Calculated properties

r2SCAN with spin–orbit coupling gives the zirconium ruthenium zinc germanide ZrRu4Zn2Ge in P4/mmm a magneto-crystalline anisotropy energy density K_MCA of -0.072 MJ/m³ and a magnetic anisotropy energy (MAE) of -0.013 meV per magnetic atom.
r2SCAN with spin–orbit coupling predicts that positive charge carriers (holes) in hexagonal BaO3Ti has a maximum power factor divided by relaxation time at 300 K with a Seebeck coefficient magnitude of at least 100 μV/K of 7.5 ×10¹⁰ W/(m K² s).
r2SCAN with spin–orbit coupling predicts that Cd2MnBr6 in P-31m has an orbital contribution to the Mn magnetic moment with spins oriented along [0 0.23 1] of 0.012 Bohr magnetons and an orbital contribution to the Mn magnetic moment with spins oriented along [0 1 −0.28] of 0.012 Bohr magnetons.
DFT (r2SCAN) predicts that the EuSi2/Cd2SeTe(001) metal-semiconductor junction has a γ_int of -1.02 J/m².
hybrid DFT (HSE06) gives F on O's site next to Mg on Al's site in rhombohedral LaAlO3 in R-3c (remark: a level of F_O–Mg_Al may be missing; shallow levels aren't counted) an upper limit of the stable charge-state range of 2 e and a lowest stable net charge of 0 e.
hybrid DFT (HSE06) predicts that Si incorporated on the Zr sublattice neighboring the O self-interstitial (Si(Zr)–O(i)) in m-O2Zr (remark: some electrons of Si_Zr(-2) may be the host's own) has a binding energy of the complex for E_F at the CBM (positive means attraction) of -0.14 eV.
DFT (r2SCAN) gives the 197Au Mössbauer spectrum of La5Ir2Au2 in Cmce an Au quadrupole splitting of 0.65 mm/s, an electric field gradient V_zz at Au of 5.72 ×10²¹ V/m² and an EFG asymmetry parameter η at the Au site of 0.66.
r2SCAN with spin–orbit coupling predicts that the W-Mn compound W4Mn in I4/m has a m_L(W) with spins along the c direction of -0.004 Bohr magnetons and a W orbital magnetic moment (spin quantization axis along a) of 0.001 Bohr magnetons.
DFT (r2SCAN) gives the Sr-Y-Al compound SrYAl in Cmcm an electric field gradient V_zz at Al of -1.21 ×10²¹ V/m², an EFG asymmetry parameter η at the Al site of 0.40, a size of the Al NMR quadrupolar coupling C_Q of 4.30 MHz and a maximum aluminum nuclear quadrupole resonance (NQR) frequency of 1.25 MHz.
r2SCAN+rVV10 predicts that MgBi2 in P4/nmm has a T_vis of a 10 nm film of 27 %.
HSE06 with spin–orbit coupling gives holes in ZnS in P3m1 a thermoelectric power (TEP) at 600 K with doping of 1e+18 per cubic centimetre of 657 μV/K, a thermoelectric power (TEP) at 600 K with doping of 1e+19 per cubic centimetre of 460 μV/K, a thermoelectric power (TEP) at 600 K with doping of 1e+20 per cubic centimetre of 269 μV/K and a thermoelectric power (TEP) at 600 K with doping of 1e+21 per cubic centimetre of 112 μV/K.
r2SCAN+rVV10 predicts that ordered Cd0.5Zn0.5Te0.75Se0.25 in C2 has a Cd RMS displacement per axis at 298 K of 0.141 Å, a Zn RMS displacement per axis at 298 K of 0.131 Å, a Te RMS displacement per axis at 298 K of 0.117 Å and a Se RMS displacement per axis at 298 K of 0.115 Å.